{"compound": "Cd5Mn3Se4Te4", "space_group": "R3m, #160", "method": "HSEsol", "remark": "not the ground state", "magnetic moment [μB per atom]": 0.94}
{"compound": "Ga3PAs2", "space_group": "P3m1, #156", "system": "+1% uniaxial strain along [0001]", "method": "DFT (r2SCAN)", "mean transverse strain [%]": -0.158}
{"compound": "Rb5ClI4", "space_group": "Immm, #71", "method": "DFT (PBEsol)", "mean electronic relative permittivity": 2.792, "long-wavelength refractive index (mean over directions)": 1.671}
{"compound": "HfRuFeAl", "space_group": "F-43m", "method": "hybrid DFT (HSE06)", "remark": "without LO-TO splitting", "highest zone-center phonon [cm⁻¹]": 240}
{"compound": "RbAgTe", "space_group": "P63/mmc, #194", "method": "PET-OMat-S+D3(BJ) (machine-learned potential)", "lowest optical phonon at the zone centre (negative if imaginary) [cm⁻¹]": 37.70}
{"compound": "Al5As2P3", "space_group": "R3m, #160", "method": "optB86b-vdW", "calculated smallest direct gap [eV]": 2.242}
{"compound": "HgZnSeS", "space_group": "Cc, #9", "method": "DFT (r2SCAN)", "remark": "without LO-TO splitting", "highest zone-center phonon [cm⁻¹]": 305}
{"compound": "TaNbAu2", "space_group": "P4/mmm", "method": "DFT (r2SCAN)", "phonon-limited resistivity at 300 K [μΩ cm]": 14.0}
{"compound": "GaAl2As3", "space_group": "Imm2, #44", "system": "at 2 GPa", "method": "hybrid DFT (HSE06)", "calculated smallest direct gap [eV]": 2.439}
{"compound": "K2Na2OSe", "space_group": "P4mm, #99", "method": "DFT (r2SCAN)", "volume [Å³ per atom]": 22.4}
{"compound": "PbHg3S2Te2", "space_group": "R3m, #160", "method": "DFT (PBEsol)", "remark": "doubtful: differences from other cells or methods may come from unequal k-meshes, smearings or other settings; without LO-TO splitting", "highest zone-center phonon [cm⁻¹]": 234}
{"compound": "Mg5VO6", "space_group": "C2/m, #12", "method": "vdW-DF2", "electron effective mass [electron masses]": 0.36}